First-principles data

At the r2SCAN-D4//rev-vdW-DF2 level, solid Zr(C5Me5)(BH4)3 (molecular crystal, space group P-1, Z = 2 in the primitive cell) (remark: the same calculation in rev-vdW-DF2 missed its lab check on differences between like compounds) shows a static-lattice sublimation energy of 88.9 kJ mol⁻¹, a latent heat of sublimation at 298 K, estimated by subtracting 2RT from the static energy of 83.9 kJ mol⁻¹ and a dispersion component (D4) of the static energy of sublimation of 55.9 kJ mol⁻¹.
According to r2SCAN-D4//rev-vdW-DF2, solid Er(phen)(acac)3 (molecular crystal, space group P21/c, Z = 4 in the primitive cell) (remark: the same calculation in rev-vdW-DF2 missed its lab check on differences between like compounds) has a static-lattice sublimation energy of 182.9 kJ mol⁻¹, a latent heat of sublimation at 298 K, estimated by subtracting 2RT from the static energy of 178.0 kJ mol⁻¹ and a dispersion component (D4) of the static energy of sublimation of 103.5 kJ mol⁻¹.
According to PBE0-D4//rev-vdW-DF2, solid W(C5H12N2S)(CO)5 (C5H12N2S has SMILES CN(C)C(=S)N(C)C) (molecular crystal, space group P21/c, Z = 4 in the primitive cell) (remark: the same calculation in rev-vdW-DF2 missed its lab check on differences between like compounds) has a static-lattice sublimation energy of 125.8 kJ mol⁻¹, a sublimation enthalpy ΔH_sub at 298 K of 120.3 kJ mol⁻¹ and a dispersion component (D4) of the static energy of sublimation of 117.5 kJ mol⁻¹.
At the rev-vdW-DF2 level, solid Mo(C9H14Si)(CO)3 (C9H14Si has SMILES C[Si](C)(C)c1ccccc1) (molecular crystal, space group P-1, Z = 2 in the primitive cell) (remark: this method missed its lab check on differences between like compounds; this functional's sublimation energies depend on the pseudopotentials) shows a static-lattice sublimation energy of 117.1 kJ mol⁻¹, a latent heat of sublimation at 298 K, estimated by subtracting 2RT from the static energy of 112.2 kJ mol⁻¹, a crystal dissociation energy into unrelaxed monomers of 123.6 kJ mol⁻¹ and a ΔE_intra (crystal conformation → relaxed gas-phase conformation) of -6.5 kJ mol⁻¹.
At the r2SCAN-D4//rev-vdW-DF2 level, solid Al(hfac)3 (molecular crystal, P21/c symmetry, primitive-cell Z = 4, hypothetical structure with the Cr analogue as template) (remark: the same calculation in rev-vdW-DF2 missed its lab check on differences between like compounds) shows a static-lattice sublimation energy of 123.2 kJ mol⁻¹, a sublimation enthalpy ΔH_sub at 298 K of 117.4 kJ mol⁻¹ and a dispersion component (D4) of the static energy of sublimation of 77.4 kJ mol⁻¹.
At the rev-vdW-DF2 level, solid Zn(C14H24N)(Et) (C14H24N has SMILES Cc1c(C)c(C)[c-](CCCN(C)C)c1C) (molecular crystal, space group Pna21, 4 formula units per primitive cell) (remark: this method missed its lab check on differences between like compounds; the molecule's bonding changes as it leaves the crystal; this functional's sublimation energies depend on the pseudopotentials) shows a static-lattice sublimation energy of 120.4 kJ mol⁻¹, a latent heat of sublimation at 298 K, estimated by subtracting 2RT from the static energy of 115.4 kJ mol⁻¹, a crystal dissociation energy into unrelaxed monomers of 126.5 kJ mol⁻¹ and a ΔE_intra (crystal conformation → relaxed gas-phase conformation) of -6.2 kJ mol⁻¹.
According to rev-vdW-DF2, the sublimation Zr2(C6H15NSi)2(NMe2)4(s) → Zr2(C6H15NSi)2(NMe2)4(g) (C6H15NSi has SMILES CC(C)(C)[Si](C)(C)[N-2]) (molecular crystal, space group P21/c, Z = 2 in the primitive cell) (remark: this method missed its lab check on differences between like compounds; this functional's sublimation energies depend on the pseudopotentials) has a static-lattice sublimation energy of 154.5 kJ mol⁻¹, a sublimation enthalpy ΔH_sub at 298 K of 151.3 kJ mol⁻¹, a crystal dissociation energy into unrelaxed monomers of 159.5 kJ mol⁻¹ and a ΔE_intra (crystal conformation → relaxed gas-phase conformation) of -5.0 kJ mol⁻¹.
At the r2SCAN-D4//rev-vdW-DF2 level, solid Zr(C8H11)2Cl2 (C8H11 has SMILES Cc1c[c-](C)cc1C) (molecular crystal, space group C2/c, Z = 2 in the primitive cell) (remark: the same calculation in rev-vdW-DF2 missed its lab check on differences between like compounds) shows a static-lattice sublimation energy of 119.0 kJ mol⁻¹, a latent heat of sublimation at 298 K, estimated by subtracting 2RT from the static energy of 114.1 kJ mol⁻¹ and a dispersion component (D4) of the static energy of sublimation of 71.1 kJ mol⁻¹.
At the r2SCAN-D4//rev-vdW-DF2 level, the sublimation 1/2 Al2(C4H7O3)2(Me)4(s) → AlC6H13O3(g) (C4H7O3 has SMILES COC(=O)C(C)[O-]) (molecular crystal, P21/c symmetry, primitive-cell Z = 2, hypothetical structure with the Ga analogue as template) (remark: the same calculation in rev-vdW-DF2 missed its lab check on differences between like compounds) shows a static-lattice sublimation energy of 141.8 kJ mol⁻¹ and a sublimation enthalpy ΔH_sub at 298 K of 134.6 kJ mol⁻¹.
At the PBE0-D4//rev-vdW-DF2 level, solid Pr(C5HMe4)3 (C5HMe4 has SMILES Cc1c(C)c(C)[cH-]c1C) (molecular crystal, space group R-3, Z = 2 in the primitive cell) (remark: the same calculation in rev-vdW-DF2 missed its lab check on differences between like compounds) shows a static-lattice sublimation energy of 125.0 kJ mol⁻¹, a sublimation enthalpy ΔH_sub at 298 K of 120.7 kJ mol⁻¹ and a dispersion component (D4) of the static energy of sublimation of 144.3 kJ mol⁻¹.
At the PBE0-D4//rev-vdW-DF2 level, solid Ru(C9H12)(acac)2 (C9H12 has SMILES C1=CC2CC=CC(C1)C2) (molecular crystal, space group P-1, 2 formula units per primitive cell) (remark: the same calculation in rev-vdW-DF2 missed its lab check on differences between like compounds) shows a static-lattice sublimation energy of 118.8 kJ mol⁻¹, a latent heat of sublimation at 298 K, estimated by subtracting 2RT from the static energy of 113.8 kJ mol⁻¹ and a dispersion component (D4) of the static energy of sublimation of 134.9 kJ mol⁻¹.
At the rev-vdW-DF2 level, solid Zr(C7H13N2)2(NMe2)2 (C7H13N2 has SMILES CN=C(C)C=C(C)[N-]C) (molecular crystal, space group P21/c, Z = 4 in the primitive cell) (remark: this method missed its lab check on differences between like compounds; this functional's sublimation energies depend on the pseudopotentials) shows a static-lattice sublimation energy of 136.8 kJ mol⁻¹, a latent heat of sublimation at 298 K, estimated by subtracting 2RT from the static energy of 131.9 kJ mol⁻¹, a crystal dissociation energy into unrelaxed monomers of 141.9 kJ mol⁻¹ and a ΔE_intra (crystal conformation → relaxed gas-phase conformation) of -5.1 kJ mol⁻¹.
At the rev-vdW-DF2 level, the sublimation Ga2(dmae)2(Me)4(s) → Ga2(dmae)2(Me)4(g) (molecular crystal, space group Pna21, hypothetical packing copied from the In analogue) (remark: this method missed its lab check on differences between like compounds; this functional's sublimation energies depend on the pseudopotentials) shows a static-lattice sublimation energy of 115.3 kJ mol⁻¹, a sublimation enthalpy ΔH_sub at 298 K of 110.9 kJ mol⁻¹, a crystal dissociation energy into unrelaxed monomers of 118.7 kJ mol⁻¹ and a ΔE_intra (crystal conformation → relaxed gas-phase conformation) of -3.4 kJ mol⁻¹.
At the r2SCAN-D4//rev-vdW-DF2 level, solid Ga(dmap)2Cl (molecular crystal, space group P-1, Z = 2 in the primitive cell) (remark: the same calculation in rev-vdW-DF2 missed its lab check on differences between like compounds) shows a static-lattice sublimation energy of 106.8 kJ mol⁻¹, a sublimation enthalpy ΔH_sub at 298 K of 102.3 kJ mol⁻¹ and a dispersion component (D4) of the static energy of sublimation of 63.7 kJ mol⁻¹.
At the r2SCAN-D4//rev-vdW-DF2 level, solid Ti(C8H11)2Cl2 (C8H11 has SMILES Cc1c[c-](C)cc1C) (molecular crystal, space group C2/c, Z = 2 in the primitive cell) (remark: the same calculation in rev-vdW-DF2 missed its lab check on differences between like compounds) shows a static-lattice sublimation energy of 121.8 kJ mol⁻¹, a latent heat of sublimation at 298 K, estimated by subtracting 2RT from the static energy of 116.8 kJ mol⁻¹ and a dispersion component (D4) of the static energy of sublimation of 72.4 kJ mol⁻¹.
At the PBE0-D4//rev-vdW-DF2 level, solid V(acac)2O (molecular crystal, space group P-1, Z = 2 in the primitive cell) (remark: the same calculation in rev-vdW-DF2 missed its lab check on differences between like compounds) shows a static-lattice sublimation energy of 132.9 kJ mol⁻¹, a sublimation enthalpy ΔH_sub at 298 K of 127.7 kJ mol⁻¹ and a dispersion component (D4) of the static energy of sublimation of 116.1 kJ mol⁻¹.
According to r2SCAN-D4//rev-vdW-DF2, solid Ru(cod)(acac)2 (molecular crystal, space group P21/c, Z = 4 in the primitive cell) (remark: the same calculation in rev-vdW-DF2 missed its lab check on differences between like compounds) has a static-lattice sublimation energy of 117.0 kJ mol⁻¹, a latent heat of sublimation at 298 K, estimated by subtracting 2RT from the static energy of 112.1 kJ mol⁻¹ and a dispersion component (D4) of the static energy of sublimation of 78.7 kJ mol⁻¹.
At the r2SCAN-D4//rev-vdW-DF2 level, solid Fe(tBu-amd)2 (molecular crystal, space group Aea2, 2 formula units per primitive cell) (remark: the same calculation in rev-vdW-DF2 missed its lab check on differences between like compounds) shows a static-lattice sublimation energy of 120.3 kJ mol⁻¹, a sublimation enthalpy ΔH_sub at 298 K of 114.7 kJ mol⁻¹ and a dispersion component (D4) of the static energy of sublimation of 86.0 kJ mol⁻¹.
At the rev-vdW-DF2 level, the sublimation 1/2 In2(NMe2)4(Me)2(s) → InC5H15N2(g) (molecular crystal, space group P21/c, 4 formula units per primitive cell, hypothetical packing copied from the Ga analogue, an ordered model of a disordered crystal) (remark: this method missed its lab check on differences between like compounds; the real compound may be bridged, and far less volatile; this functional's sublimation energies depend on the pseudopotentials) shows a static-lattice sublimation energy of 147.7 kJ mol⁻¹ and a latent heat of sublimation at 298 K, estimated by subtracting 2RT from the static energy of 142.8 kJ mol⁻¹.
According to r2SCAN+rVV10//rev-vdW-DF2, Ta2Br10(s) → Ta2Br10(g) (molecular crystal, space group C2/m, Z = 3 in the primitive cell) (remark: the same calculation in rev-vdW-DF2 missed its lab check on differences between like compounds) has a static-lattice sublimation energy of 144.5 kJ mol⁻¹ and a sublimation enthalpy ΔH_sub at 298 K of 139.5 kJ mol⁻¹.
According to PBE0-D4//rev-vdW-DF2, solid-phase C18H40Cl2N2Si4 (molecular crystal, space group P21/c, Z = 2 in the primitive cell) (remark: the same calculation in rev-vdW-DF2 missed its lab check on differences between like compounds) has a static-lattice sublimation energy of 115.7 kJ mol⁻¹, a latent heat of sublimation at 298 K, estimated by subtracting 2RT from the static energy of 110.7 kJ mol⁻¹ and a dispersion component (D4) of the static energy of sublimation of 133.7 kJ mol⁻¹.
According to rev-vdW-DF2, solid C6H18SSi2 (SMILES C[Si](C)(C)S[Si](C)(C)C) (molecular crystal, space group C2/c, Z = 2 in the primitive cell) (remark: this method missed its lab check on differences between like compounds; this functional's sublimation energies depend on the pseudopotentials) has a static-lattice sublimation energy of 80.3 kJ mol⁻¹, a sublimation enthalpy ΔH_sub at 298 K of 75.8 kJ mol⁻¹, a crystal dissociation energy into unrelaxed monomers of 84.4 kJ mol⁻¹ and a ΔE_intra (crystal conformation → relaxed gas-phase conformation) of -4.1 kJ mol⁻¹.
At the r2SCAN-D4//rev-vdW-DF2 level, solid Ir(C15H23Si2)(cod) (C15H23Si2 has SMILES C[Si](C)(C)c1cc([Si](C)(C)C)[c-]2ccccc12) (molecular crystal, P21/c symmetry, primitive-cell Z = 4, hypothetical structure with the Co analogue as template) (remark: the same calculation in rev-vdW-DF2 missed its lab check on differences between like compounds) shows a static-lattice sublimation energy of 123.5 kJ mol⁻¹, a latent heat of sublimation at 298 K, estimated by subtracting 2RT from the static energy of 118.5 kJ mol⁻¹ and a dispersion component (D4) of the static energy of sublimation of 94.4 kJ mol⁻¹.
At the rev-vdW-DF2 level, solid Nb(C8H5F3NO)(OiPr)4 (C8H5F3NO has SMILES [O-]C(=Cc1ccccn1)C(F)(F)F) (molecular crystal, space group P21/c, Z = 4 in the primitive cell) (remark: this method missed its lab check on differences between like compounds; this functional's sublimation energies depend on the pseudopotentials) shows a static-lattice sublimation energy of 139.2 kJ mol⁻¹, a latent heat of sublimation at 298 K, estimated by subtracting 2RT from the static energy of 134.2 kJ mol⁻¹, a crystal dissociation energy into unrelaxed monomers of 148.6 kJ mol⁻¹ and a ΔE_intra (crystal conformation → relaxed gas-phase conformation) of -9.4 kJ mol⁻¹.